Calculated properties

HSE06 gives Ni3In2Bi (P6/mmm) (remark: without LO-TO splitting) a highest zone-center phonon of 230 cm-1.

r²SCAN gives orthorhombic ScZn$_3$S$_4$ (Cmmm, no. 65) a density of states within about 0.2 eV of the Fermi level of 0.340 states/eV per atom.